| Formula | Symmetry | Functional | Result |
|---|---|---|---|
| Ba<sub>24</sub>NiV<sub>7</sub>O<sub>40</sub> | I-4m2, tetragonal | r2SCAN+U | formation energy -2.88 eV per atom |
| La<sub>2</sub>CuAl<sub>7</sub> | P4mm, tetragonal | r²SCAN | density 4.33 g/cm³; energy above competing phases -2 meV/atom; cohesive energy 4.15 eV/atom; states at Fermi level 0.27 per eV per atom |
| Ga<sub>2</sub>AlAsTe<sub>3</sub> | Cc, monoclinic | HSE06 | net magnetic moment 0.00 μB per atom |
| Y<sub>2</sub>CdTe | Cmcm, orthorhombic | r²SCAN | formation energy -0.96 eV per atom |